## Mo growth on Mo(110) by thermal ALD, half-cycle A: MoBr4, half-cycle B: CH3OH, doses: 10 Pa for 2 s then 100 Pa for 10 s, with 5 s purges
a mean-field microkinetic model on RPBE//rev-vdW-DF2 (worse than guessing on published processes) results
remark: this model missed its lab check; etching; that may be false, as this functional puts deposition too far uphill; etching may be this functional's error
net growth per cycle (GPC) of Mo at 400 °C: -1.0 atoms/nm²